Q: What does DD-RSH-CAM give for interstitial W in 2H-MoS2 [P63/mmc] (remark: a lower state may be missing; spin-orbit coupling matters here, and is left out; less sure for a partly filled d or f shell; a charge may not be stable; this method missed its lab check)?
A: The trap depth E_c − E_t (2-/-) is 0.06 eV.

Task: estimate the r²SCAN result for oxygen interstitial in a-InGaZnO4 (where the defect of charge 0 is a peroxide species, first O coordinated to Ga at 1.88 Å and Zn at 2.07 Å, second to Zn at 2.00 and 2.22 Å) (remark: a learned potential made the glass; not checked against measurements, and a related check on crystals missed; the RPA puts such levels lower in energy; one site in one model; includes a lasting rearrangement of the glass).
Answer: trap depth E_c − E_t (2-/0) 1.01 eV

Task: estimate the HSE result for Si-site Bi (BiSi) in sinoite (disilicon dinitride oxide) (remark: spin-orbit coupling matters here, and is left out; the host's gap may be too narrow; this method missed its lab check).
Answer: trap depth E_c − E_t (4-/3-) 0.70 eV

Task: estimate the HISS result for hydrogen interstitial in a-SnO2 (site-averaged value) (remark: a learned potential made the glass; not checked against measurements).
Answer: (+1/-1) transition level below the conduction band minimum (only hydride configurations counted for charge -1) -1.19 eV

Q: What does HSE give for O on B's site beside O on N's site in free-standing monolayer h-BN (remark: the same atoms are lower as another defect; the conduction band edge is a weakly bound state; such values missed their lab check)?
A: The trap depth E_c − E_t (0/+) is 5.76 eV and the trap depth E_c − E_t (-/0) is 0.84 eV.

Task: estimate the HSE result for oxygen interstitial defect in amorphous In-Ga-Zn oxide of metal composition In:Ga:Zn = 3:1:1 (site hosting a peroxo group at defect charge 0, one O having Zn and In neighbors at 1.99 and 2.18 Å respectively, its partner three In at 2.15, 2.24 and 2.64 Å) (remark: a learned potential made the glass; not checked against measurements, and a related check on crystals missed; a single hole may be bound too weakly; one site in one model; includes a lasting rearrangement of the glass).
Answer: trap depth E_c − E_t (2-/-) 1.02 eV and trap level E_t − E_v (2-/-) 1.17 eV

Task: estimate the DD-PBE0 result for hydrogen interstitial defect in amorphous In-W-Zn oxide of metal composition In:W:Zn = 3:1:2 (average of all samples) (remark: a learned potential made the glass; not checked against measurements; single trapped electrons weren't searched, and may be lower in hybrids).
Answer: conduction band minimum minus the (+1/-1) transition level from the lowest formation energy over sites in each charge state (only the hydride included for -1) -0.01 eV and E_CBM − ε(+1/-1), each charge state in its own ground-state site 0.44 eV

Q: What does DD-RSH-CAM give for O-site B (BO) in rhombohedral barium titanate (remark: not converged with the cell's size)?
A: The trap depth E_c − E_t (2-/4+) is 0.75 eV.

Task: estimate the HSE result for Te-site H (HTe) in alpha-arsenic telluride [C2/m] (4i Wyckoff site, 3 As neighbours, mean distance 2.80 Å) (remark: a lower state may be missing; spin-orbit coupling matters here, and is left out; a charge may not be stable; this method missed its lab check).
Answer: trap depth E_c − E_t (-/+) 0.08 eV

Task: estimate the DD-PBE0 result for H_i in a-In-W-O (In:W = 5:1) (165-atom supercell, sample 4) (remark: a learned potential made the glass; not checked against measurements).
Answer: conduction band minimum minus the (+1/-1) transition level from the lowest formation energy over sites in each charge state (only the hydride included for -1) -0.41 eV and E_CBM − ε(+1/-1), each charge state in its own ground-state site 0.13 eV

Q: What does DD-RSH-CAM give for B at a substitutional site (BTe) in trigonal tellurium [P3_121] (remark: an unsure finite-size correction; spin-orbit coupling matters here, and is left out; a charge may not be stable; this method missed its lab check)?
A: The trap depth E_c − E_t (3-/-) is 0.13 eV.

Q: What does HSE give for interstitial Ti in B-Nb2O5 [C2/c] (remark: a lower state may be missing; less sure for a partly filled d or f shell; the host's gap is unsure; this method missed its lab check)?
A: The trap depth E_c − E_t (2+/3+) is 0.32 eV.